In experiments on VFeSb (F-43m), the thermal conductivity is 13 W/(m K) (half-Heusler, 298 K).
Q: What does r²SCAN give for VFeSb (space group F-43m)?
A: The lattice thermal conductivity at 300 K, averaged over x, y and z is 26.53 W/(m K) and the mean κ_lat of the monoisotopic crystal at T = 300 K is 26.79 W/(m K).